First-principles data

Ga<sub>2</sub>MgN<sub>4</sub>Sn (space group I-42m, tetragonal) by HSE -> valence band complexity factor N<sub>v</sub>*K* from HSE06 2.9, HSE06 hole effective mass along the lightest direction 1.09 m0, HSE06-calculated hole mass m<sub>h</sub> along the highest-mass direction 1.12 m0, HSE06 minimum direct VB1–VB2 splitting near the VBM 0.01 eV, assured HSE06 complexity factor for holes 2.9, assured hole DOS mass m<sub>dh</sub> calculated with the HSE06 hybrid functional 2.23 m0
antifluorite Mg2Ge (space group Fm-3m) by HSE -> valence band complexity factor N<sub>v</sub>*K* from HSE06 2.5, HSE06 hole effective mass along the lightest direction 0.42 m0, HSE06-calculated hole mass m<sub>h</sub> along the highest-mass direction 0.42 m0, HSE06 minimum direct VB1–VB2 splitting near the VBM 0.00 eV, assured HSE06 complexity factor for holes 2.5, assured hole DOS mass m<sub>dh</sub> calculated with the HSE06 hybrid functional 0.78 m0
zincblende CGe by HSE -> valence band complexity factor N<sub>v</sub>*K* from HSE06 3.4, HSE06 hole effective mass along the lightest direction 0.57 m0, HSE06-calculated hole mass m<sub>h</sub> along the highest-mass direction 0.57 m0, HSE06 minimum direct VB1–VB2 splitting near the VBM 0.00 eV, assured HSE06 complexity factor for holes 3.4, assured hole DOS mass m<sub>dh</sub> calculated with the HSE06 hybrid functional 1.28 m0
BiRhS (space group P213) by HSE -> valence band complexity factor N<sub>v</sub>*K* from HSE06 5.9, HSE06 hole effective mass along the lightest direction 0.38 m0, HSE06-calculated hole mass m<sub>h</sub> along the highest-mass direction 0.38 m0, HSE06 minimum direct VB1–VB2 splitting near the VBM 0.43 eV, assured HSE06 complexity factor for holes 5.9, assured hole DOS mass m<sub>dh</sub> calculated with the HSE06 hybrid functional 1.25 m0
AlIn<sub>2</sub>P<sub>3</sub> (space group I-4m2, tetragonal) by HSE -> valence band complexity factor N<sub>v</sub>*K* from HSE06 1.2, HSE06 hole effective mass along the lightest direction 0.46 m0, HSE06-calculated hole mass m<sub>h</sub> along the highest-mass direction 0.59 m0, HSE06 minimum direct VB1–VB2 splitting near the VBM 0.05 eV, assured HSE06 complexity factor for holes 1.2, assured hole DOS mass m<sub>dh</sub> calculated with the HSE06 hybrid functional 0.55 m0
Ag<sub>3</sub>PS<sub>4</sub> (space group Pmn2<sub>1</sub>, orthorhombic) by HSE -> valence band complexity factor N<sub>v</sub>*K* from HSE06 1.2, HSE06 hole effective mass along the lightest direction 0.56 m0, HSE06-calculated hole mass m<sub>h</sub> along the highest-mass direction 2.77 m0, HSE06 minimum direct VB1–VB2 splitting near the VBM 0.24 eV, assured HSE06 complexity factor for holes 1.2, assured hole DOS mass m<sub>dh</sub> calculated with the HSE06 hybrid functional 1.11 m0
B<sub>2</sub>O<sub>4</sub>Sr (space group Pbcn, orthorhombic) by HSE -> valence band complexity factor N<sub>v</sub>*K* from HSE06 2.1, HSE06 hole effective mass along the lightest direction 1.57 m0, HSE06-calculated hole mass m<sub>h</sub> along the highest-mass direction 9.24 m0, HSE06 minimum direct VB1–VB2 splitting near the VBM 0.00 eV, assured HSE06 complexity factor for holes 2.1, assured hole DOS mass m<sub>dh</sub> calculated with the HSE06 hybrid functional 4.51 m0
BaCdP (space group C2/m, monoclinic) by HSE -> valence band complexity factor N<sub>v</sub>*K* from HSE06 2.0, HSE06 hole effective mass along the lightest direction 0.92 m0, HSE06-calculated hole mass m<sub>h</sub> along the highest-mass direction 2.75 m0, HSE06 minimum direct VB1–VB2 splitting near the VBM 0.77 eV, assured HSE06 complexity factor for holes 2.0, assured hole DOS mass m<sub>dh</sub> calculated with the HSE06 hybrid functional 2.23 m0
Y2Te5O13 (space group P-1) by HSE -> valence band complexity factor N<sub>v</sub>*K* from HSE06 1.6, HSE06 hole effective mass along the lightest direction 1.62 m0, HSE06-calculated hole mass m<sub>h</sub> along the highest-mass direction 9.82 m0, HSE06 minimum direct VB1–VB2 splitting near the VBM 0.08 eV, assured HSE06 complexity factor for holes 1.6, assured hole DOS mass m<sub>dh</sub> calculated with the HSE06 hybrid functional 3.73 m0
Al<sub>2</sub>As<sub>3</sub>In (space group Cc, monoclinic) by HSE -> valence band complexity factor N<sub>v</sub>*K* from HSE06 1.5, HSE06 hole effective mass along the lightest direction 0.44 m0, HSE06-calculated hole mass m<sub>h</sub> along the highest-mass direction 0.66 m0, HSE06 minimum direct VB1–VB2 splitting near the VBM 0.02 eV, assured HSE06 complexity factor for holes 1.5, assured hole DOS mass m<sub>dh</sub> calculated with the HSE06 hybrid functional 0.69 m0
Ga<sub>4</sub>Sb<sub>2</sub>SnTe (space group I-42m, tetragonal) by HSE -> valence band complexity factor N<sub>v</sub>*K* from HSE06 1.8, HSE06 hole effective mass along the lightest direction 0.31 m0, HSE06-calculated hole mass m<sub>h</sub> along the highest-mass direction 0.32 m0, HSE06 minimum direct VB1–VB2 splitting near the VBM 0.00 eV, assured HSE06 complexity factor for holes 1.8, assured hole DOS mass m<sub>dh</sub> calculated with the HSE06 hybrid functional 0.46 m0
Cd<sub>2</sub>Te<sub>3</sub>Zn (space group Cc, monoclinic) by HSE -> valence band complexity factor N<sub>v</sub>*K* from HSE06 1.3, HSE06 hole effective mass along the lightest direction 0.50 m0, HSE06-calculated hole mass m<sub>h</sub> along the highest-mass direction 0.57 m0, HSE06 minimum direct VB1–VB2 splitting near the VBM 0.02 eV, assured HSE06 complexity factor for holes 1.3, assured hole DOS mass m<sub>dh</sub> calculated with the HSE06 hybrid functional 0.64 m0
chalcopyrite As<sub>2</sub>SiZn (space group I-42d, tetragonal) by HSE -> valence band complexity factor N<sub>v</sub>*K* from HSE06 0.9, HSE06 hole effective mass along the lightest direction 0.29 m0, HSE06-calculated hole mass m<sub>h</sub> along the highest-mass direction 0.43 m0, HSE06 minimum direct VB1–VB2 splitting near the VBM 0.05 eV, assured HSE06 complexity factor for holes 0.9, assured hole DOS mass m<sub>dh</sub> calculated with the HSE06 hybrid functional 0.34 m0
BCu2GaSe4 (space group No. 82) by HSE -> valence band complexity factor N<sub>v</sub>*K* from HSE06 1.2, HSE06 hole effective mass along the lightest direction 0.57 m0, HSE06-calculated hole mass m<sub>h</sub> along the highest-mass direction 0.77 m0, HSE06 minimum direct VB1–VB2 splitting near the VBM 0.07 eV, assured HSE06 complexity factor for holes 1.2, assured hole DOS mass m<sub>dh</sub> calculated with the HSE06 hybrid functional 0.78 m0